Computed values

1. Lu₅NiPb₃ (P6₃/mcm, #193): r2SCAN density 11.48 g/cm³, energy above competing phases 12 meV/atom, cohesive energy 4.42 eV/atom, states at Fermi level 0.65 per eV per atom